First-principles data

r²SCAN gives Tl5PbSi3 (space group Cmce) a mass per unit volume of 8.99 g/cm³, an energy relative to the most stable decomposition products of 41 meV per atom, an E_coh of 2.99 eV atom⁻¹ and a total DOS at the Fermi energy of 0.32 per eV per atom.
r2SCAN+U gives Co2Mn2VO6(PO4) (space group C2) a maximum magnetic moment on an individual atom of 3.38 μ_B, a saturation magnetic polarisation Js of 0.00 T and a lowest energy among non-FM spin configurations, referenced to FM of -3 meV per magnetic atom.
r2SCAN+rVV10 gives Ge4As2S (space group R-3m) a net spin moment of 0.0 μB/atom.
r2SCAN+rVV10 gives Zn3O2S (space group P3) a calculated VBM–CBM gap of 1.4 eV.
r2SCAN+DMFT at 600 K with a fixed double counting predicts that ScZr4Ti3Fe16 (space group R3m) has a magnetic-ion contribution to the states at the poorer edge of the DMFT gap (0 if there is no gap or a wide band sets it) of 0.00 %.
r2SCAN+U+rVV10 predicts that NiZrSnO6 (space group P2_1/c) has a mass per unit volume of 5.89 g/cm³, an energy relative to the most stable decomposition products of 95 meV per atom and a total DOS at the Fermi energy of 0.12 per eV per atom.
r2SCAN+rVV10 predicts that NbTe2 (space group P6_3/mmc) (remark: the magnetic order is undecided) has a net spin moment of 0.3 μB/atom.
r²SCAN predicts that AlOsO4 (space group Cmmm) has a net spin moment of 0.0 μB/atom.
r²SCAN predicts that MnAl2VSe5 (space group Pm) has a volume per atom of 23 A^3/atom.
r²SCAN gives the (010) surface of HgZn3S4 (space group Pmn21) a VBM depth below vacuum of 6.1 eV.
r2SCAN+rVV10 predicts that K2V2S5 (space group C2/c) has a mass per unit volume of 2.78 g/cm³, an energy relative to the most stable decomposition products of 73 meV per atom, an E_coh of 4.23 eV atom⁻¹ and a total DOS at the Fermi energy of 0.18 per eV per atom.
HSE gives PbMgCd4O2(OH)6F4 (space group Pm) a calculated VBM–CBM gap of 2.2 eV.
r²SCAN gives Na2Ni3Mn2Sn2O10 (space group P-1) a mass per unit volume of 5.76 g/cm³, an energy relative to the most stable decomposition products of 77 meV per atom and an E_coh of 4.66 eV atom⁻¹.
r²SCAN predicts that K2NiF4-type Sr2CrO4 has a shear modulus of 84 GPa and an elastic modulus of 212 GPa.
r²SCAN gives Zn2ZrGeN4 (space group P2_1/c) a net spin moment of 0.0 μB/atom.
r²SCAN gives HfNb3TeS (space group P4mm) an E_form of -0.7 eV atom⁻¹.
the learned potential PET-MAD, at its own relaxed structure and not DFT's gives ThC2O6 (space group I-42d) a volume V after geometry optimisation with a machine-learned force field of 16.57 A^3/atom, a MLIP formation energy (MLIP-relaxed structures) of -2.250 eV atom⁻¹ and a ΔE_MLIP vs. competing phases (all phases MLIP-relaxed) of 151 meV per atom.
r²SCAN predicts that CaBe(CO3)2 (space group P-421m) has a calculated VBM–CBM gap of 5.7 eV.
r²SCAN gives IrIn2 (space group Fm-3m) an E_form of -0.3 eV atom⁻¹.
r2SCAN+rVV10 predicts that PbSn6GeS8 (space group Cm) has an E_form of -0.5 eV atom⁻¹.
PBEsol+DMFT at 600 K with a fixed double counting gives MoCrAl2Ge2 (space group C2) (double counting: fixed, bands: pbesol, kelvin: 600) a magnetic-ion contribution to the states at the poorer edge of the DMFT gap (0 if there is no gap or a wide band sets it) of 0.00 %.
r²SCAN gives AgRuTaO5 (space group P3) a net spin moment of 0.2 μB/atom.
r2SCAN+rVV10 gives CuPI5 (space group P2_1) a net spin moment of 0.0 μB/atom.
r²SCAN predicts that RbTiCdAs2 (space group Pbcm) has a volume per atom of 25 A^3/atom.